Simulation summary

Q: What does Boltzmann equation in the hybrid HSE06 give for chalcopyrite zinc germanium nitride (temperature: 300)?
A: The average κL at 300 K (HSE06, BTE) is 65.50 W/m·K, the lowest principal lattice thermal conductivity κ_lat at T = 300 K with the HSE06 hybrid functional is 62.9 W/m·K, the HSE06 Boltzmann-transport lattice thermal conductivity anisotropy (highest/lowest direction) at 300 K is 1.12, the average fractional linewidth Γ/ω at T = 300 K from the HSE06 phonon BTE is 0.64 % and the relative weight of the Wigner coherence term in κ_lat at 300 K (BTE with the HSE06 hybrid functional) is 0.46 %.